When a sheet of zirconium nitride chloride (ZrNCl) (uniaxial strain ε_yy = -1.5%, y in-plane and ⊥ shortest lattice vector) is calculated with DFT (PBEsol) (remark: without LO-TO splitting), the highest optical phonon frequency at Γ is 651 1/cm.
We ran CHGNet 0.3.0+D3(BJ) (machine-learned potential) on a sheet of Bi2SeTe2 (+2% uniaxial strain in its plane, at right angles to a shortest lattice vector, other dimensions held) and found that its ΔE vs. the undeformed cell is 0.406 meV per atom and its in-plane uniaxial stress (+ tensile, − compressive) is 0.214 N/m.
When B2 AlPd (Pm-3m) (uniaxially strained by +1.6% along [110], zero transverse strain) is calculated with MEAM (force field) (remark: without LO-TO splitting), the highest optical phonon frequency at Γ is 259 1/cm.
When ScGe2SbTe5 (P3m1) ((10-10)-plane biaxial strain: -0.5%) is calculated with rev-vdW-DF2, the electron band mass is 0.58 mₑ.
When YSc2Al2N5 (R3m) is calculated with DFT (PBE), the electron band mass is 0.33 mₑ.
We ran optB88-vdW on cubic sodium thiophosphate (uniaxial strain ε = +1.5% along [111]) and found that its ΔE vs. the undeformed cell is -1.498 meV per atom and its uniaxial stress σ (positive in tension) is -0.115 GPa.
We ran GLLB-SC on In3BP4 (P-43m) and found that its electron band mass is 0.27 mₑ.
As measured, unstrained CuGaSe2 (chalcopyrite, I-42d) has a = 5.618, c = 11.01 Å (298 K) and a density of 5.56 g/cm³. We ran DFT (PBEsol) on chalcopyrite copper gallium diselenide (uniaxial strain ε = +1% along [110]) and found that its unit-cell parameter a is 5.597 angstrom, its lattice parameter c is 11.01 angstrom, its ρ_calc is 5.609 g cm⁻³, its mean nearest-neighbour (NN) spacing is 2.396 angstrom, its shortest Ga–neighbor distance in the first coordination shell is 2.434 angstrom and its maximum first-shell bond length around gallium is 2.439 angstrom.